GeI2Cl2 in C2/c, no. 15
functional: r²SCAN+rVV10
first-step mass loss due to I release: 31.9 %